DFT results

thermal ALD growth of Mo on Mo(110) with Mo((CH3)3CN)2Cl2 in the first half-cycle and H2O2 in the second, doses: 10 Pa for 2 s then 100 Pa for 10 s, with 5 s purges by a mean-field microkinetic model on RPBE//rev-vdW-DF2 (worse than guessing on published processes) (remark: this model missed its lab check; the model has no sink for the precursor's carbon, so any that stays limits growth; saturation is unsure, as dense layers rebuild the surface; no growth of Mo, with solid Mo4O11 favoured; that may be false, as this functional puts deposition too far uphill) → net number of Mo atoms deposited per unit area per cycle at 200 °C 0.00 atoms/nm², net number of Mo atoms deposited per unit area per cycle at 300 °C 0.00 atoms/nm², net number of Mo atoms deposited per unit area per cycle at 400 °C 0.00 atoms/nm²